## Dy2Ni4H (Imm2)
DFT-r2SCAN results
atomic volume: 13.3 Å³/atom

## Ti4ON3 (R-3m)
DFT-r2SCAN results
E<sub>form</sub>: -2.13 eV atom⁻¹

## trinickel boride (Pnma)
DFT-r2SCAN results
G-modulus: 90 GPa
tensile modulus: 241 GPa

## AgNiO2 (Cm)
DFT-r2SCAN results
E<sub>form</sub>: -0.71 eV atom⁻¹

## Rh2TiSn (I4/mmm), (112) surface
DFT-r2SCAN results
surface formation energy: 1.44 J/m2

## ZrNbCu2GeSi (I4mm)
DFT-r2SCAN results
computed electronic band gap: 0.00 eV

## CsScSe2 (R-3m)
r²SCAN+rVV10 results
computed electronic band gap: 1.62 eV

## YBi<sub>3</sub>S<sub>6</sub> (R-3m)
DFT-HSE06 results
computed electronic band gap: 1.80 eV

## TiW<sub>4</sub>C<sub>5</sub> (P6<sub>3</sub>/mmc), (10-10)-oriented surface
DFT-r2SCAN results
surface formation energy: 3.50 J/m2

## beta-HfB<sub>2</sub>O<sub>5</sub>
DFT-HSE06 results
E<sub>form</sub>: -2.93 eV atom⁻¹

## Ni<sub>2</sub>In<sub>2</sub>O<sub>7</sub> (Fd-3m), (331)-oriented surface, spin polarization neglected
DFT-r2SCAN results
remark: may be polar
surface formation energy: 1.68 J/m2

## Hf<sub>2</sub>VCrC<sub>3</sub> (Cm)
DFT-r2SCAN results
E<sub>form</sub>: -0.70 eV atom⁻¹

## Li8TlPb2BiO12 (P2)
DFT-r2SCAN results
G-modulus: 47 GPa
tensile modulus: 121 GPa

## NiPtSi2 (Pmc21)
DFT-r2SCAN results
net magnetization: 0.00 Bohr magnetons per atom

## Ni<sub>2</sub>InSn<sub>2</sub>Sb (R-3m)
DFT-PBEsol results
E<sub>hull</sub> (compound itself excluded from the hull): 37 meV per atom
electronic DOS g(E<sub>F</sub>): 0.43 per eV per atom

## Sr<sub>3</sub>SbBr<sub>3</sub> (Pmma), (001)-oriented surface
DFT-r2SCAN results
surface formation energy: 0.17 J/m2

## ordered In<sub>1.25</sub>Ga<sub>0.75</sub>O<sub>3</sub> (P6<sub>3</sub>/mmc), (20-21)-oriented surface
DFT-r2SCAN results
surface formation energy: 1.48 J/m2

## MgWN<sub>2</sub> (P-6m2)
DFT-r2SCAN results
K<sub>0</sub>: 274 GPa

## Al<sub>3</sub>RuO<sub>6</sub> (R-3c), (10-11)-oriented surface
DFT-r2SCAN results
valence band maximum below the vacuum level: 4.93 eV

## Y3Ni2Sn3 (Cmcm)
DFT-r2SCAN results
G-modulus: 52 GPa
tensile modulus: 131 GPa

## BaSrTeO<sub>5</sub> (Pnma)
DFT-HSE06 results
computed electronic band gap: 3.60 eV

## Zr2W3Re (R-3m), (0001) surface
DFT (LDA) results
surface formation energy: 3.43 J/m2

## Y<sub>2</sub>ZnTe<sub>4</sub> (Pnma)
r²SCAN+rVV10 results
G-modulus: 19 GPa
tensile modulus: 50 GPa

## ScSbO<sub>4</sub> (I4<sub>1</sub>/a)
DFT-HSE06 results
computed smallest valence-to-conduction band separation at the same k-point: 4.15 eV
computed band gap including spin-orbit coupling: 4.15 eV